crystal & case & theory & remark & d(Si–Br) of the new bond in the product [Å] & d(Si–H) of the new bond in the product [Å] \\
\hline
Si(100)(2×1)-Br, one Br atop each dimer atom & etch step (*Si)2SiBr2 + HBr(g) → (*Si)SiBr3 + *SiH (HBr breaking the Si-Si back bond; once the site has reacted with 1 HBr), A = 1.18 nm² per surface cell & r2SCAN+rVV10 & includes the strain of a crowded layer & 2.21 & 1.48 \\